formula  system  theory  remark  C_Q(¹¹⁵In) [MHz]
indium gallium oxide (amorphous, 2 In per 1 Ga)  In atom (bonded to 5 O; to 6 O without the defect; 3.67 Å from the defect) at interstitial H (charge -1; as a hydroxyl; nearest metals In at 2.4 Å, In at 2.5 Å, In at 2.5 Å, In at 2.6 Å and Ga at 3.0 Å)  LAK on r²SCAN geometries  such values missed their lab check, which had only other elements; a learned potential made the glass; metals trap two of the electrons, and in HSE06 such forms are almost never as stable as charge +1; includes a lasting rearrangement of the glass  208